Calculated properties

Crystal & Symmetry & System & Method & Remark & Result \\
\hline
ordered Si$_{3.5}$Ge$_{0.5}$C$_{3}$ & Cm, monoclinic & Al$_\text{Si}$ defect (site 2 of 7), 14.3% Al-doped & r2SCAN+rVV10 & doubtful & DOS within ~0.4 eV of E$_{F}$ 0.102 states/eV per atom \\
Co$_{3}$NiSi$_{8}$ & Cmmm, orthorhombic & - & RPBE & - & DOS within ~0.4 eV of E$_{F}$ 0.251 states/eV per atom \\
InBNSb & P3m1, trigonal & Si$_\text{Sb}$ defect, 1 in every 9, with -1.2% equibiaxial strain parallel to (0001) in the ordered crystal's frame & DFT-PBEsol & - & DOS within ~0.4 eV of E$_{F}$ 0.137 states/eV per atom \\
aluminum & Fm$\bar{3}$m, cubic & - & LAK & doubtful & DOS within ~0.4 eV of E$_{F}$ 0.339 states/eV per atom \\
MoReS$_{2}$Te$_{2}$ & Imm2, orthorhombic & S$_\text{Mo}$[0] defect, supercell size: 24 atoms & DFT-PBE & - & DOS within ~0.4 eV of E$_{F}$ 0.413 states/eV per atom \\
RuCuAl$_{4}$ & R$\bar{3}$m, rhombohedral & Va$_\text{Al}$[0] defect (10-fold site), supercell size: 24 atoms & DFT-PBEsol & - & DOS within ~0.4 eV of E$_{F}$ 0.441 states/eV per atom \\
ordered Hf$_{0.5}$Zr$_{0.5}$N & C2/m, monoclinic & - & DFT (r2SCAN) & - & DOS within ~0.4 eV of E$_{F}$ 0.302 states/eV per atom \\
Be4TiV & F-43m & Zr substituting for Ti, 25% Zr & DFT (LDA) & - & DOS within ~0.4 eV of E$_{F}$ 0.860 states/eV per atom; degree of spin polarisation around E$_{F}$ -15.23 %; net spin magnetisation per cell 4.854 μB; maximum local spin moment 0.764 μB \\